At the HSE06 ΔSCF on r2SCAN+rVV10 geometries level, a surface Zn atom (bonded to 3 O, and to C of the adsorbate; 0.9 Å below the adsorbate-free surface's top heavy atom) beside intact adsorbed GaEt3 on bare a-InGaZnO₄ surface (coverage 0.86 per nm²) (remark: its lab check passed, but had no case like this; one small patch, and a learned potential made the glass; partly dissociated, with a bond stretched by over 18%; at best metastable, as a reacted form is lower) shows a Zn 2p3/2 core-level shift with respect to the substrate line of 0.46 eV.